Formula  Space group  Functional  Remark  Formation enthalpy [eV atom⁻¹]
orthorhombic Al1 Cu1 La1  Imm2, #44  LAK  doubtful: it includes the strain energy of another functional's geometry  -0.4
rhombohedral ordered CdS$_{0.4}$Te$_{0.6}$  R3m, #160  r2SCAN  -  -0.6
ZrSn3TeSe7  Pm  rev-vdW-DF2  doubtful: it includes the strain energy of another functional's geometry  -0.5
HfZr5N6  P4/mmm  PBEsol  -  -1.9
Cu2SiSe3  Imm2  optB88-vdW  -  -0.3
monoclinic Al1 Ga3 Sb2 Sn1 Te1  Cm, #8  PBEsol  -  -0.1
Cd2Si2BiAs3  C2  HSE06  -  -0.1
NaSrBi  F-43m  PET-MAD-S 1.6 (machine-learned potential)  -  -0.9
rhombohedral Ag2 Mo1  R-3m, #166  r²SCAN+SOC  doubtful: it includes the strain energy of another functional's geometry  0.4
tetragonal Ag2 Al1 In1 Se4  I-4, #82  TM  doubtful: it includes the strain energy of another functional's geometry  -0.4
orthorhombic Ir1 O4 W1  Cmmm, #65  r2SCAN  -  -1.5
orthorhombic Co1 Ru5 Ta1 W1  Immm, #71  LDA  -  -0.1
cubic Ca3 O1 Zn1  Pm-3m, #221  HSE06  -  -1.2
cubic Rh3 Ru1  Pm-3m, #221  LDA  -  0.0
chalcopyrite MgSnP$_2$  -  r²SCAN+rVV10  doubtful: it includes the strain energy of another functional's geometry  -0.4
PbCdSe2  P-4m2  SCAN  doubtful: it includes the strain energy of another functional's geometry  -0.5
orthorhombic Cd1 S2 Se2 Zn3  Amm2, #38  PBEsol  -  -0.7
tetragonal Mg1 N2 Rh2 Sr1  P4/mmm, #123  HSE06  -  -0.3
cubic Ir1 Zn6  Fm-3m, #225  PET-MAD-S 1.6 (machine-learned potential)  -  -0.2
orthorhombic C1 La2 Ru1  Immm, #71  HSE06  doubtful: it includes the strain energy of another functional's geometry  -0.3
orthorhombic Ag2 Ge1 Se1 Te2  Cmc2$_1$, #36  MACE-MPA-0 (machine-learned potential)  -  -0.1
hexagonal Cu6 Si1 Zn1  P-6m2, #187  AM05  -  -0.1
rhombohedral Au4 Pd1 Y1  R3m, #160  WC  doubtful: it includes the strain energy of another functional's geometry  -0.5
orthorhombic Cu2 Mg1 Ta1  Pmmm, #47  HSE06  -  0.1